Computed values

r²SCAN gives quaternary Heusler VFeCoAl a magnetic moment per atom of 0.00 μ_B/atom.

r²SCAN gives B6 Nb4 Ta1 (Cmmm) a volume of 10.8 A^3/atom.

r2SCAN+U predicts that B1 Cr1 Mg2 O5 (Pbam) has a nearest-neighbour bond length d(B–O) of 1.37 Å, a nearest-neighbour bond length d(Cr–O) of 1.96 Å and a nearest-neighbour bond length d(Mg–O) of 1.96 Å.

r²SCAN predicts that Cl2 O5 Ra3 Y2 (I4/mmm) has a nearest-neighbour bond length d(Y–O) of 2.13 Å, a nearest-neighbour bond length d(Ra–O) of 2.81 Å and a nearest-neighbour bond length d(Y–Cl) of 3.05 Å.